Computed values

an isolated pair of neutral He and Os atoms (lowest electronic state found, relative to the separate atoms) was studied in scalar-relativistic PBE0 (remark: not checked against measurements), where its interaction energy at a separation of 0.1 Å equals 9337.8 eV, its interaction energy at a separation of 0.125 Å equals 6375.8 eV, its interaction energy at a separation of 0.15 Å equals 4548.6 eV, its interaction energy at a separation of 0.2 Å equals 2517.3 eV, its interaction energy at a separation of 0.25 Å equals 1530.0 eV and its interaction energy at a separation of 0.3 Å equals 1001.5 eV.
An O atom (neighbours Ga at 1.84 Å (which has 3 O), In at 2.13 Å (5 O), In at 2.41 Å (6 O); 3.22 Å from the defect) at an O vacancy (charge +1; the missing O was bonded to 2 In, 1 Ga and 1 Zn; nearest metals Ga at 1.9 Å, In at 2.4 Å, In at 2.5 Å, Zn at 2.5 Å and In at 3.6 Å) in amorphous InGaZnO_x (In/Ga/Zn molar ratio 3/1/1) was studied in r²SCAN (remark: a learned potential made the glass; it may ionize in a larger cell; this form is never the stable one in HSE06), where its l = 0 component of the spin population in the atom's PAW augmentation sphere equals 0.006 electrons and its n_p↑ − n_p↓ within the atomic PAW sphere equals 0.023 electrons.
Pca2₁ ZrO₂ with 12.5% Sc on cation sites, compensated by vacancies on 3.12% of O sites (stress-free, one quasi-random Zr28Sc4O62 cell, single domain, axis 1 the long one and 3 along the polarization as counted from fluorite) was studied in HSE06 (remark: not checked against measurements; the polar phase is strongly distorted; functionals disagree widely), where its d33 equals 0.4 pm/V and its d33,f of a substrate-clamped film along the c axis equals -0.61 pm/V.
Cl on N's site in wurtzite AlN (space group P63mc) (charge -1, spin 1/2, about Cs symmetry, nucleus: Cl with 4 Al at 2.10 to 2.36 Å, part of the defect, 2.31 Å from the atom with the most spin) was studied in DD-PBE0 on HSE06 geometries, where its net unpaired spin inside the atomic Voronoi polyhedron equals 0.071 electrons.
CH₃–Si(111) with 100% coverage of the atop sites was studied in r2SCAN on r2SCAN+rVV10 geometries, where its out-of-plane ε_∞ in the middle of a thin slab equals 10.5.
Within HSE06, Ni incorporated on the Al sublattice in ordered Ga₀.₁₂₅Al₀.₈₇₅N (space group Cm) (an ordered alloy, on the 2a site with 4 N neighbours at a mean 1.90 Å) is found to have a shortest Ni–N bond length, q = -2 of 2.01 Å and a Ni displacement from the ideal lattice site, charge state -2 of 0.28 Å.
Within rev-vdW-DF2//r2SCAN+rVV10, the reaction O-H* + HfCl4 → O-HfCl3* + HCl at a full inhibitor layer of butanethiol (bound by BuSH + OH* → C4H9S* + H2O; 3.3 per nm²), less one molecule per cell, on amorphous HfO₂ with 6.7 OH per 100 Å² of surface (1.19 nm² cell) (remark: not checked against measurements; one patch of a glass that a learned potential made; the separated products may be too high) is found to have a ΔE_r for non-interacting reactants going to non-interacting products of -0.54 eV.
MoCl₅ adsorbed on Mo(110) with a precoverage of 7.1 CH₃ nm⁻² (1.12 nm² cell) was studied in optB88-vdW//rev-vdW-DF2 (remark: the same calculation in rev-vdW-DF2 missed its lab check on clean surfaces; the layer rearranges into a higher form than its reference, and a lower one may exist), where its E_ads (negative if bound) equals -1.98 eV.
Within PBEsol ΔSCF on r2SCAN+rVV10 geometries, a C atom (bonded to 3 H and O; one of 4 alike) of intact adsorbed Hf(OMe)4 on hydroxyl-covered (0001) face of alpha-Al₂O₃ bearing 15.3 bridged OH groups per square nanometre (coverage 0.73 per nm²) (remark: its lab check passed, but had no case like this) is found to have a C 1s binding energy (referenced to the vacuum level of the adsorbate-free surface, calibrated to one measured line) of 289.89 eV.
Within r2SCAN-D4//ωB97X-D3(BJ), the gas-phase dissociative electron attachment e⁻ + SnClI2 → SnClI + I⁻ (remark: not checked against measurements) is found to have a thermochemical threshold at 0 K of -1.93 eV.
Within PBEsol, amorphous Ta54Si36C10 (melt-quenched) (remark: a learned potential made the glass) is found to have a D(E_F) of 0.46 states/(eV atom).
Within PBEsol (partly with r2SCAN force constants) + T-matrix and Boltzmann transport, Sn incorporated on the Zn sublattice in indium gallium zinc oxide (ZnInGaO₄) (space group R3m) (ordered model, charge +2, no free-carrier scattering, 1e20 defects/cm³, averaged over directions) (remark: the same calculation in r2SCAN missed its lab check on dopants that give free carriers; the real, disordered material conducts heat much less well) is found to have a lattice thermal conductivity at 300 K with defect scattering from the mass difference only of 21.1 W/m·K.
Within PBEsol, P42/nmc-phase Hf₀.₅Zr₀.₅O₂ whose cation sites are 6.25% Sc and whose O sites are 1.56% vacant, the vacancies compensating the dopant (clamped to the polar phase's (111) plane at -1% biaxial strain, in its own lowest orientation, one quasi-random Hf15Zr15Sc2O63 cell) (remark: not checked against measurements) is found to have a computed E_gap (counting any defect levels) of 4.05 eV.
Within transition-state theory on optB88-vdW//r2SCAN+rVV10, the reaction AlMe3 → C3H8Al* + H* (by C-H scission; AlMe3 = trimethylaluminium) at a full inhibitor layer of butanethiol (bound by BuSH → C4H9* + S* + ½ H2; 2.7 per nm²) on bare tungsten(110) (1.48 nm² cell, gas at 10 Pa) (remark: not checked against measurements; its electronic state is in doubt; the inhibitors move aside, over an unknown barrier; with estimated vibrations) is found to have a log10 of the net rate per site in s⁻¹ at 150 °C, ignoring competing reactions of -5.7, a log10 of the net rate per site in s⁻¹ at 250 °C, ignoring competing reactions of -5.0 and a log10 of the net rate per site in s⁻¹ at 350 °C, ignoring competing reactions of -4.5.
Within LDA, monoclinic (P21/c) HfO2 with Nd on 6.25% of the cation sites and compensating vacancies on 1.56% of the O sites (clamped to the polar phase's (001) plane at -2% biaxial strain, in its own lowest orientation, one quasi-random Hf30Nd2O63 cell) (remark: not checked against measurements) is found to have a smallest of the three pseudocubic lattice parameters of 4.900 Å, an intermediate edge length of the pseudocubic cell of 5.102 Å and a maximum pseudocubic lattice parameter of 5.303 Å.
Within r2SCAN+rVV10, the reaction Ru(EtCp)2 → C14H17Ru* + H* (by C-H scission; Ru(EtCp)2 = bis(ethylcyclopentadienyl)ruthenium) at a full inhibitor layer of methoxytrimethylsilane (bound by SiMe3(OMe) → SiC4H11O* + ½ H2; 2.5 per nm²), less one molecule per cell, on bare ruthenium(0001) (1.57 nm² cell) (remark: not checked against measurements) is found to have a ΔE_r for forming the adsorbed products from the non-interacting reactants of -1.02 eV.
rock-salt AlN co-doped with 8.33 at.% Ca and 4.17 at.% V (cation basis) (stress-free, one quasi-random Al42Ca4V2N48 cell) was studied in PBEsol (remark: the same calculation in r2SCAN+rVV10 missed its lab check), where its total energy relative to the wurtzite structure equals 236.7 meV per formula unit.
ZnEt2 adsorbed on bare CoSi2(111), ending in a Si-Co-Si trilayer (coverage 0.91 per nm², reacted: split into ZnC2H5 (on Co and Si) and C2H5 (on Si), 1 Zn-C bond opened) was studied in r2SCAN+rVV10, where its d_min(Zn_ads-Co_surf) equals 2.78 Å, its d_min(Zn_ads-Si_surf) equals 2.53 Å and its d_min(C_ads-Si_surf) equals 1.91 Å.
Within PBEsol, layered hexagonal (held flat) AlN with Gd on 33.3% of the cation sites (clamped to the wurtzite phase's (0001) plane at +2% biaxial strain, one quasi-random Al32Gd16N48 cell) (remark: not checked against measurements) is found to have an energy relative to the wurtzite film of 245.3 meV per formula unit.
the aqueous cleavage of the Si-O bond of Si(OH)3-OSi(OH)F2 (a cluster model of SiO2) by HF2⁻ (3 further explicit waters, etchant at 1 mol/L, associative path) was studied in ωB97M-V/SMD//B3LYP-D4 (remark: this method missed its lab check; the change with temperature is unreliable), where its overall free-energy barrier ΔG‡ (80 °C, largest climb from the reactants or any earlier minimum) equals 41.7 kJ mol⁻¹ and its log10 k (Eyring, per bond, k in s⁻¹, 80 °C, 1 M etchant) equals 6.7.
O vacancy with 2 added H atoms near the amorphous Al₂O₃/amorphous In₃GaZn₂O₈ interface (0.4 Å into the amorphous In3GaZn2O8 from interface 1) was studied in HSE06 (remark: one site in one model; not checked against measurements), where its total binding energy with respect to 2 isolated H atoms (positive = stable), with the charge state held at 0 equals 5.27 eV.
Within HISS, an O vacancy near the interface of amorphous HfO2 on amorphous In2O3 (3.0 Å into the amorphous HfO2 from interface 2, at a site bonded to 3 Hf) (remark: one site in one model; shallow levels aren't counted; a lower structure may be missing) is found to have a stable defect charge from VBM to CBM of amorphous In₂O₃ of 2 e.
Within r²SCAN, an In atom (neighbours O at 2.16, 2.19, 2.20, 2.21 and 2.25 Å; H at 1.81 Å; nearest metal In at 3.24 Å; 1.81 Å from the defect) at interstitial H (charge -1; as H on metal; nearest metals In at 1.8 Å, In at 2.1 Å, In at 3.1 Å, In at 3.5 Å and In at 3.7 Å) in amorphous In-Ga oxide (In:Ga = 3:1) (remark: not checked against measurements; a learned potential made the glass; usually not the lowest form at this charge; without the cell's charged background, about 0.2 eV higher per unit of positive charge; with the core hole its sign may differ) is found to have an In 1s binding energy shift in the initial-state approximation, relative to the In mean in the pristine film of -0.42 eV and an initial-state In 1s core-level binding energy shift relative to the same atom in the defect-free structure of -0.22 eV.
Within transition-state theory on r2SCAN+rVV10, the reaction [C5H7O2]* + Mo(PhEt)2 → [C5H7O2]Mo(PhEt)* + PhEt (Mo(PhEt)2 = bis(ethylbenzene)molybdenum) at a full inhibitor layer of acetylacetone (enol) (bound by Hacac + NH2* → C5H7O2* + NH3; 3.4 per nm²), less one molecule per cell, on amorphous Si₃N₄ with 4.3×10¹⁴ cm⁻² NH₂ and 4.3×10¹⁴ cm⁻² NH (1.16 nm² cell, gas at 10 Pa) (remark: not checked against measurements; crowded by its periodic images; from a constrained structure, not a true saddle; its edge-sharing tetrahedra may be unusually reactive; one patch of a glass that a learned potential made; the slab has a lower form; the top may be a constrained point on the way into the layer; with estimated vibrations) is found to have a log10 of the net rate per site in s⁻¹ at 150 °C, ignoring competing reactions of -9.4, a log10 of the net rate per site in s⁻¹ at 250 °C, ignoring competing reactions of -8.2 and a log10 of the net rate per site in s⁻¹ at 350 °C, ignoring competing reactions of -7.3.